crystal, symmetry, theory, remark, result
orthorhombic Rb2PtAs2 (rubidium platinum arsenide), "Cmcm, no. 63", r²SCAN+SOC, "The undoped crystal's own electrons and holes change the coefficient by 10 μV/K or more up to 10¹⁹ per cm³ at 600 K and up to 10²⁰ at 900 K, and the second set's often at heavier doping and lower temperature too. Those values, of which some even have their sign reversed, hang on the gap, and on giving electrons and holes the same relaxation time. r2SCAN usually makes a gap too narrow. HSE06 gives these bands a gap of 1.15 eV", "ratio of a-axis electrical conductivity to relaxation time at 300 K without doping 0.00020 ×10¹⁸ per Ω m s; ratio of a-axis electrical conductivity to relaxation time at 600 K without doping 0.14 ×10¹⁸ per Ω m s; ratio of a-axis electrical conductivity to relaxation time at 900 K without doping 1.3 ×10¹⁸ per Ω m s; σ_b/τ (undoped, 300 K) 1.2e-05 ×10¹⁸ per Ω m s; σ_b/τ (undoped, 600 K) 0.0049 ×10¹⁸ per Ω m s; σ_b/τ (undoped, 900 K) 0.039 ×10¹⁸ per Ω m s"
tetragonal MoO3 (molybdenum oxide), "P4/nmm, no. 129", r²SCAN+SOC, "The undoped crystal's own electrons and holes change the coefficient by 10 μV/K or more up to 10²⁰ per cm³ at 300 K, up to 10²⁰ at 600 K and up to 10²¹ at 900 K, and the second set's often at heavier doping and lower temperature too. Those values, of which some even have their sign reversed, hang on the gap, and on giving electrons and holes the same relaxation time. r2SCAN usually makes a gap too narrow. HSE06 gives these bands a gap of 0.82 eV", σ/τ at zero doping and T = 300 K 1.2 ×10¹⁸ per Ω m s; σ/τ at zero doping and T = 600 K 6.8 ×10¹⁸ per Ω m s; σ/τ at zero doping and T = 900 K 13 ×10¹⁸ per Ω m s